First-principles data

(101) face of alpha-cristobalite SiO2 carrying 4.9 hydroxyls per square nanometre as single silanols, O atom (in C4H10AlO4; bonded to 2 O) of the adsorbed product of the step O-AlMe(OiPr)* + O3 → O-Al(OiPr)(OOOMe)* (earlier: AlMe2(OiPr) monomer binds at O-H and loses Me as CH4), surface coverage 0.61 nm⁻² / r2SCAN+rVV10 (remark: the product may have lower forms) / smallest bond length d(O–O): 1.41 Å / max. O-O bond distance: 1.50 Å / perpendicular height above the outermost heavy atom of the adsorbate-free substrate: 1.8 Å
a-InGaZnO4 (cooling rate 270 K/ps), O atom (neighbours Zn at 1.92 Å (which has 4 O), Zn at 1.97 Å (5 O), Zn at 2.07 Å (5 O), In at 2.13 Å (5 O); 2.47 Å from the defect) at interstitial H (charge 0; as H on metal; nearest metals Zn at 1.8 Å, Ga at 2.0 Å, Zn at 2.7 Å, In at 3.1 Å and Ga at 3.1 Å) / HSE06 on r2SCAN geometries (remark: a learned potential made the glass; the structure isn't a minimum in HSE06; this form is never the stable one in HSE06) / one-third of the trace of the ¹⁷O hyperfine tensor: -23.9 MHz / ¹⁷O hyperfine tensor eigenvalue closest to zero: -10.8 MHz / principal ¹⁷O HFCC (middle in magnitude): -11.1 MHz / largest-magnitude principal value of the ¹⁷O hyperfine tensor: -49.8 MHz